DFT results

clean GaAs(001)(2×4)-β2, neutral B atom on Ga's site, surface cell area 2.55 nm² by r²SCAN+rVV10 (remark: this method missed its lab check) -> segregation energy from the sixth atomic layer to the second atomic layer (a fourfold site) (negative if favourable) 0.19 eV, segregation energy from the sixth atomic layer to the second atomic layer (a threefold site) (negative if favourable) -0.09 eV, segregation energy from the sixth atomic layer to the fourth atomic layer (negative if favourable) -0.07 eV